Compound	Case	Functional	Remark	Thermodynamically stable charge state with Fermi level at the valence band edge of β-Ga2O3 [e]	Most stable charge state q with Fermi level at the conduction-band minimum of β-Ga2O3 [e]
Sn on Ga's site with added H near the interface of amorphous Al2O3 on β-Ga2O3(-201)	0.5 Å deep, β-Ga2O3 side of interface 1	TASK	one site in one model; shallow levels aren't counted; includes a wider rearrangement of the stack	2	0.00
interstitial H near the interface of amorphous SiO2 on β-Ga2O3(010)	2.1 Å into the β-Ga2O3 from interface 2, bonded to 1 O at charge +1, bonded to 1 O at charge -1	TASK	one site in one model; shallow levels aren't counted; the H stays a proton, with its electrons on the stack's own atoms	1	-1